First-principles data

crystal, space group, case, theory, theoretical largest E_g near the Fermi energy [eV], theoretical highest occupied to lowest unoccupied eigenvalue gap [eV]
H6NC2OCl, #11, "arsenic dopant on a carbon site (As_C) (next to 3 H), sublattice concentration 1/8", DFT-LDA, 3.599, 0.388
AlIn5P4Sb2, #1, "arsenic dopant on a phosphorus site (As_P) (site 2 of 4), sublattice concentration 1/8", HSE06 hybrid DFT, 0.467, 0.467